Calculated properties

near-interface V_S–H defect in an a-SiO₂/ML MoS₂ stack, 1.5 Å from interface 1, on the MoS₂ monolayer side / r2SCAN+rVV10 (remark: one site in one model; shallow levels aren't counted) / charge state of lowest formation energy for EF at the MoS₂ monolayer VBM: 1 e / most stable charge state for EF at the CBM of single-layer MoS₂: -1 e
O interstitial near the amorphous HfO₂/monolayer MoS₂ interface, 0.4 Å into the monolayer MoS2 from interface 1, bonded to 3 Hf at charge +1, bonded to 3 Hf at charge -2 / HSE06+D3(BJ) (remark: one site in one model; shallow levels aren't counted; includes a wider rearrangement of the stack; the defect moves or rebonds away from this site; its depth differs with its charge) / charge state of lowest formation energy for EF at the MoS₂ monolayer VBM: 0.00 e / most stable charge state for EF at the CBM of single-layer MoS₂: -2 e